First-principles data

amorphous indium gallium oxide (In:Ga = 3:1 in atomic ratio) with interstitial fluorine by r2SCAN (remark: a learned potential made the glass; not checked against measurements; a lower hop is often missed; one hop doesn't show how mobile it is) => standard deviation over sites of the lowest single-hop barrier (charge -1, F moves to another place) 0.41 eV
doubly H-occupied O vacancy in low-density a-InGaZnO4, ρ = 5.53 g cm⁻³ by r2SCAN (remark: a learned potential made the glass; not checked against measurements) => standard deviation over sites of the lowest single-hop barrier (charge 0, from two H on metals to H2) 0.31 eV
interstitial oxygen in amorphous indium gallium zinc oxide (In:Ga:Zn = 3:1:2) by DD-PBE0 (remark: a learned potential made the glass; not checked against measurements; it may sooner change its charge at most sites; a lower hop is often missed) => standard deviation over sites of the lowest single-hop barrier (charge 0, the O-O bond passes to another pair of O) 0.24 eV
interstitial H in amorphous In2O3 (in cells of 150 atoms) by DD-PBE0 (remark: a learned potential made the glass; not checked against measurements) => standard deviation over sites of the lowest single-hop barrier (charge +1, the proton moves to another O) 0.25 eV
interstitial fluorine in amorphous indium gallium zinc oxide (In:Ga:Zn = 5:1:6) by HSE06 (relaxed in HSE06) (remark: a learned potential made the glass; not checked against measurements; a lower hop is often missed; one hop doesn't show how mobile it is) => standard deviation over sites of the lowest single-hop barrier (charge -1, F moves to another place) 0.49 eV
interstitial Cl in amorphous In-Ga oxide (In:Ga = 1:5) by HSE06 (remark: a learned potential made the glass; not checked against measurements; a lower hop is often missed; one hop doesn't show how mobile it is) => standard deviation over sites of the lowest single-hop barrier (charge -1, Cl moves to another place) 0.72 eV
an O vacancy in amorphous In-Sb oxide (In:Sb = 5:1) by HISS (remark: a learned potential made the glass; not checked against measurements) => standard deviation over sites of the lowest single-hop barrier (charge +2, the vacancy moves) 0.24 eV
interstitial F in amorphous In-Ga oxide (In:Ga = 2:1) by r2SCAN (remark: a learned potential made the glass; not checked against measurements; a lower hop is often missed; one hop doesn't show how mobile it is) => standard deviation over sites of the lowest single-hop barrier (charge -1, F moves to another place) 0.48 eV
interstitial hydrogen in amorphous indium aluminum zinc oxide (In:Al:Zn = 3:1:2) by DD-PBE0 (remark: a learned potential made the glass; not checked against measurements; in r2SCAN it would probably ionise first at some sites; a larger cell would probably lower r2SCAN's barrier at most sites) => standard deviation over sites of the lowest single-hop barrier (charge -1, from H on metal to a hydroxyl) 0.48 eV
O vacancy with one H inside, in amorphous InSnO (cation ratio In:Sn = 9:1) by DD-PBE0 (remark: a learned potential made the glass; not checked against measurements; in r2SCAN it would probably ionise first at most sites) => standard deviation over sites of the lowest single-hop barrier (charge +1, from H on metal to a hydroxyl) 0.24 eV, standard deviation over sites of the lowest single-hop barrier (charge +1, H moves among the metals) 0.68 eV
O vacancy with one H inside, in amorphous InWO (cation ratio In:W = 14:1) by HSE06 (remark: a learned potential made the glass; not checked against measurements; only 6 of 12 sites gave a value; in r2SCAN it would probably ionise first at most sites) => standard deviation over sites of the lowest single-hop barrier (charge +1, from H on metal to a hydroxyl) 0.14 eV
amorphous indium aluminum oxide (In:Al = 2:1 in atomic ratio) with interstitial hydrogen by r2SCAN (remark: a learned potential made the glass; not checked against measurements; in r2SCAN it would probably ionise first at some sites) => standard deviation over sites of the lowest single-hop barrier (charge -1, H moves among the metals) 0.35 eV
amorphous indium titanium oxide (In:Ti = 5:1 in atomic ratio) with interstitial hydrogen by HSE06 (remark: a learned potential made the glass; not checked against measurements; only 6 of 18 sites gave a value) => standard deviation over sites of the lowest single-hop barrier (charge -1, from H on metal to a hydroxyl) 0.39 eV
oxygen vacancy (V_O) in a-SnO2 by HISS (remark: a learned potential made the glass; not checked against measurements) => standard deviation over sites of the lowest single-hop barrier (charge +2, the vacancy moves) 0.49 eV